Simulation summary

According to r²SCAN+U with independent particles and r²SCAN+U's gap, where absorption reaches 1 per μm, LiYVWO6 [R3] has a photon energy at which absorption reaches 1 per μm of 1.13 eV. At the r²SCAN+rVV10 level, the (10-2) surface of Ga3OCl5 [P21/c] shows a surface energy of 0.12 J/m2.